Simulation summary

Q: What does PBEsol give for CsRbGeCl4 [I4mm] (under uniaxial strain of -1% in the [110] direction)?
A: The average volume per atom is 31.7 Å^3/atom.

Q: What does PET-OMat-S (machine-learned potential) give for VCo3Al2 [P4/mmm] (under uniaxial strain of +1.2% in the [001] direction)?
A: The average volume per atom is 11.8 Å^3/atom.

Q: What does TM give for SrNi2B2N [I4/mmm]?
A: The average volume per atom is 11.1 Å^3/atom.

Q: What does HSE06 give for FeAsTe [P2_1/c] (under uniaxial strain of -2% in the [010] direction)?
A: The average volume per atom is 17.4 Å^3/atom.